Fe2(OH)3Cl in P21/c by r2SCAN+U → field gradient Vzz (Cl) 1.87 ×10²¹ V/m², field gradient's asymmetry (Cl) 0.18, quadrupole coupling size (Cl) 3.69 MHz, highest NQR line (Cl) 1.86 MHz
orthorhombic NiTiZr in Pnma, no. 62 by DFT-r2SCAN → interband ε2 (3 eV) 20, interband ε2 (5 eV) 8.8
hexagonal NbScN2 in P63/mmc, no. 194 by DFT-r2SCAN → elastic constant (C11) 554 GPa, elastic constant (C12) 154 GPa, elastic constant (C13) 130 GPa, elastic constant (C33) 576 GPa, elastic constant (C44) 197 GPa
tetragonal Al5Cr2Zr in I4/mmm, no. 139 by DFT-r2SCAN → formation energy -0.33 eV per atom
tetragonal Zn2Ag4Ba in I4/mmm, no. 139 by DFT-r2SCAN → volume 20.3 Å³ per atom
cubic AlPtRuFe in F-43m, no. 216 by DFT-r2SCAN → interband ε2 (3 eV) 18, interband ε2 (5 eV) 7.6
BaRu2Ge2 in Fddd by DFT-r2SCAN → resistivity times mean free path along worst axis 97.6 ×10⁻¹⁶ Ω m²
LiThAsO in P4/nmm by DFT-r2SCAN → mean Bader charge (Li) 0.85 e, mean Bader charge (Th) 2.45 e, mean Bader charge (As) -1.93 e, mean Bader charge (O) -1.37 e
Y4Ru2Ag in R-3m by DFT-r2SCAN → formation energy -0.30 eV per atom
π-phase Al9FeMg3Si5 by DFT-r2SCAN → mean Bader charge (Mg) 1.60 e, mean Bader charge (Fe) -5.39 e, mean Bader charge (Al) 1.56 e, mean Bader charge (Si) -2.70 e
monoclinic C16H18 in P21/c, no. 14 by r2SCAN+rVV10 shifted to the HSE06 gap → refractive index at 589 nm (along b) 1.70, refractive index at 589 nm (at 33° from a) 1.74, refractive index at 589 nm (at 31° from c) 1.92
cubic MoCaSrRaO6 in F-43m, no. 216 by DFT-HSE06 → calculated least direct gap 3.49 eV, calculated band gap with spin-orbit coupling 3.44 eV, calculated least direct gap with spin-orbit coupling 3.49 eV
CeCuSn in P63/mmc by DFT-r2SCAN → resistivity times mean free path along worst axis 177 ×10⁻¹⁶ Ω m², spin polarisation of current 3 %
orthorhombic Al5Ta2Ge5 in Cmcm, no. 63 by DFT-r2SCAN → interband ε2 (0.5 eV) 38, interband ε2 (0.75 eV) 39, interband ε2 (1 eV) 33, interband ε2 (1.25 eV) 30, interband ε2 (1.5 eV) 29, interband ε2 (2 eV) 25
monoclinic InZnTlI4 in P21/m, no. 11 by r2SCAN+rVV10 → field gradient Vzz (Tl) 8.05 ×10²¹ V/m², field gradient's asymmetry (Tl) 0.82, field gradient Vzz (Zn) 1.04 ×10²¹ V/m², field gradient's asymmetry (Zn) 0.59, quadrupole coupling size (Zn) 3.07 MHz, highest NQR line (Zn) 0.869 MHz
CaSeO4 in I41/a by r2SCAN with spin–orbit coupling → valence spin splitting 0.00 meV, valence spin splitting coefficient α 0.00 eV Å, conduction spin splitting 0.00 meV, conduction spin splitting coefficient α 0.00 eV Å
YTa2CrC4 in Cmcm by DFT-r2SCAN → mean Bader charge (Y) 1.87 e, mean Bader charge (Ta) 2.00 e, mean Bader charge (Cr) 1.17 e, mean Bader charge (C) -1.76 e
tetragonal Ni9Ti2Sb in P4/mmm, no. 123 by DFT-r2SCAN → width of hyperbolic range 0.00 eV, mean interband ε2 from 800 to 2500 nm 48
CaF2-type UN2 by DFT-r2SCAN → bulk modulus 270 GPa
rhombohedral HfZnF6 in R-3, no. 148 by DFT-r2SCAN → quadrupole coupling size (Hf) 108 MHz, highest NQR line (Hf) 23.1 MHz, field gradient Vzz (F) 7.45 ×10²¹ V/m², field gradient's asymmetry (F) 0.14
cubic GaMg2Li in Fm-3m, no. 225 by DFT-r2SCAN → unscreened plasma energy of free electrons 3.79 eV, lowest plasmon 12.21 eV, sunlight absorbed by an opaque piece 35 %, daylight through a 10 nm film 5 %, mean interband ε2 from 800 to 2500 nm 14
LaCu2Si in R-3m by DFT-r2SCAN → states at the Fermi level per eV per atom of its element (La 5d) 1.49, states at the Fermi level per eV per atom of its element (La 4f) 0.090, states at the Fermi level per eV per atom of its element (Cu 3d) 0.10, states at the Fermi level per eV per atom of its element (Si 3p) 0.36
triclinic CuTeF6 in P-1, no. 2 by r2SCAN+U → electrons per atom (filled shells, F 2p) 5.6, band centre from the valence band top (filled shells, F 2p) -4.28 eV
orthorhombic Mo5Nb6Ta in Cmmm, no. 65 by DFT-r2SCAN → states at the Fermi level per eV per atom of its element (Ta 5d) 0.82, states at the Fermi level per eV per atom of its element (Nb 4d) 0.48, states at the Fermi level per eV per atom of its element (Mo 4d) 0.54
orthorhombic Ga2RuY in Pnma, no. 62 by DFT-r2SCAN → states at the Fermi level 0.34 per eV per atom
orthorhombic Ir2Rh3Y2B4 in Fmmm, no. 69 by DFT-r2SCAN → elastic constant (C11) 421 GPa, elastic constant (C12) 108 GPa, elastic constant (C13) 114 GPa, elastic constant (C22) 324 GPa, elastic constant (C23) 145 GPa, elastic constant (C33) 416 GPa
orthorhombic Pt4RhNb in Cmmm, no. 65 by DFT-r2SCAN → colour CIELAB (L*) 84, colour CIELAB (a*) -1, colour CIELAB (b*) -1, colour CIELAB (C*) 2
CH7F5N6O2S in P-1 by r2SCAN+rVV10 → nearest neighbours (H–N) 1.01 Å, nearest neighbours (O–N) 1.24 Å, nearest neighbours (C–N) 1.32 Å, nearest neighbours (N–N) 1.32 Å, nearest neighbours (S–F) 1.59 Å
Y12MgCu6 in Im-3 by DFT-r2SCAN → colour CIELAB (L*) 79, colour CIELAB (a*) 2, colour CIELAB (b*) 1, colour CIELAB (C*) 2
tetragonal NbGaO4 in I-4, no. 82 by r2SCAN with spin–orbit coupling → r2SCAN gap with the coupling 5.55 eV
monoclinic Cu2Pt2Ti in C2/m, no. 12 by DFT-r2SCAN → wavelength (dip in reflectance) 430 nm, reflectance (dip in reflectance) 54 %
trigonal CrMn3Te4 in P-3m1, no. 164 by DFT-r2SCAN → site moments (Cr) -3.64 μB